DFT results

crystal, system, method, remark, result
the gas-phase dissociative ionization e⁻ + SiCl3(acac) → SiCl3⁺ + acac + 2 e⁻, acac: acetylacetonato, PBE0-D3(BJ)//ωB97X-D3(BJ), not checked against measurements, "Eth (thermochemical, 0 K) 11.93 eV"
RuO4/Ru(0001), -, detailed balance with unit sticking on optB88-vdW//rev-vdW-DF2, "the same calculation in rev-vdW-DF2 missed its lab check on binding energies; some starts fell apart, so it may be short-lived", log10 of the desorption rate constant in s⁻¹ at 200 °C -33.4; log10 of the desorption rate constant in s⁻¹ at 300 °C -24.8; log10 of the desorption rate constant in s⁻¹ at 400 °C -18.8
a-SiCN:H with 39 at.% H (modeled as Si36N22C28H54), "reaction Si-N + HF → Si-F + H-N of one molecule with one Si-N bond, at one 1.77 Å bond picked for a low transition state, with the attacked Si bonded to 1 H and 3 N, and the leaving N to 1 H and 2 Si at angles of 114° and 126° to the bond", PBE0-D3(BJ) on r2SCAN+rVV10 geometries, the glass is a bond-switching model; the highest of 2 saddles, calculated Γ-point band gap of the cell at the transition state 5.66 eV
polar orthorhombic (Pca21) ZrO2 with La on 6.25% of the cation sites and compensating vacancies on 1.56% of the O sites, "(001) film at +1% biaxial strain, one quasi-random Zr30La2O63 cell", r2SCAN+rVV10, not checked against measurements, "⟨ε^S⟩, static relative permittivity 27.3; out-of-plane static dielectric constant at fixed strain 29.6; ⟨ε∞⟩ 5.00; static dielectric constant along the long a axis at fixed strain 23.1; low-frequency dielectric constant along [010], clamped cell 29.1; clamped static relative permittivity along the polar axis c 29.6"
F occupying the oxygen site in amorphous 4:1:1 In-Ga-Zn oxide, -, DD-PBE0, a learned potential made the glass; not checked against measurements; the sites that gave a value needn't be typical, "O vacancy filling energy standard deviation across sites (½F2 as the source, initial charge 0, final charge +1, Fermi energy at the CBM) 0.13 eV; O vacancy filling energy standard deviation across sites (½F2 as the source, initial charge +2, final charge +1, Fermi energy at the CBM) 0.30 eV"
"Ta-doped SnO2 (P42/mnm, 3.12% of Sn sites substituted, 8.6×10²⁰ cm⁻³)", "periodic neutral impurities, r2SCAN lattice of the undoped host, spin-orbit coupling neglected", r²SCAN, the same calculation in HSE06 missed its lab check, "calculated energy gap change due to doping, between the band edges of host character 0.086 eV"
InP (F-43m) at a substitutional Bi doping level of 3.1×10²⁰ cm⁻³ (P-site dopant fraction x = 1.56%), "without spin-orbit coupling, r2SCAN+rVV10 cell size and shape kept as before doping, periodically spaced neutral dopants", LAK on r2SCAN geometries, not checked against measurements, number of free carriers per dopant atom in the host bands 0.00
hydrogenated a-SiC containing 42 atom % H (Si40C44H60 supercell), "reaction Si-CH3 + H2 → Si-H + CH4 of one molecule with one Si-CH3 bond, at one 1.89 Å bond picked for a low transition state, with the attacked Si bonded to 3 C and 1 Si, and the leaving C to 3 H and 1 Si at angles of 107°, 107° and 119° to the bond, at the transition state", r2SCAN+rVV10, the glass is a bond-switching model; other bonds change too, Bader charge on Si at the site of attack 1.99 e; net Bader charge on the departing C -0.43 e; q_Bader(attacking H of the molecule) -0.50 e; atoms-in-molecules (AIM) net charge of the transferred hydrogen 0.09 e